Formula  System  Theory  Remark  Pt 4f7/2 core-level binding energy relative to EF (calibrated against one experimental peak) [eV]  Pt 4f7/2 relative binding energy (substrate line set to zero) [eV]  Initial-state contribution to the Pt 4f7/2 core-level shift relative to the substrate peak [eV]  ΔBE_final(Pt 4f7/2) vs. substrate peak [eV]
clean Pt(111) surface  surface Pt atom (bonded to H and 9 Pt, and to Si of the adsorbate; 0.2 Å above the adsorbate-free surface's top heavy atom) beside reacted SiH(NMe2)3 (split into C6H18N3Si (on Pt) and H (on Pt)), coverage 0.94 per nm²  r²SCAN ΔSCF on r²SCAN+rVV10 geometries  its lab check passed, but had no case like this; other products may be lower  71.78  0.72  0.14  0.58